First-principles data

| Crystal | Symmetry | Case | Functional | Result | observed |
|---|---|---|---|---|---|
| Cd₂Ni₃O₈ | C2/m | - | r2SCAN+U | density 6.29 g/cm³; energy above competing phases 35 meV/atom | - |
| TbMnSi | Pnma | - | DFT-r2SCAN | density 6.96 g/cm³; energy above competing phases -2 meV/atom; states at Fermi level 0.70 per eV per atom | - |
| V₂O₅ | C2/m | - | r2SCAN+D4 | density 3.46 g/cm³; energy above competing phases 15 meV/atom | V2O5 (Pmmn): density 3.36 g/cm³ (293 K) |
| SrMgIn₂ | P2₁/m | NM calculation | r2SCAN+rVV10 | density 5.06 g/cm³; cohesive energy 2.67 eV/atom; states at Fermi level 0.376 per eV per atom | - |